DFT results

gaseous TaClBr2 (name: dibromochlorotantalum) was studied in B2GP-PLYP-D3(BJ)//ωB97X-D3(BJ) (remark: the singlet is spin-contaminated, so the true gap may differ much; a ground state's spin is unsure), where its singlet energy relative to the triplet (without ZPE) equals 0.02 eV.
Within PBEsol on r²SCAN+rVV10 geometries, aluminum substituted on the hafnium site at the 180° domain wall on (010) in ferroelectric Pca2_1 Hf0.5Zr0.5O2 (tetragonal motif maintained, polar layers lined up, layer-by-layer cation alternation along the c axis, -1 charge state, defect at x = 0, y = 0, z = 0 of the nonpolar parent cell, 1 defect per 53 Å² of domain wall) (remark: not checked against measurements; uncorrected for its images' field, which can attract the wall) is found to have an abs(ΔE) between the two domains of 0.000 eV.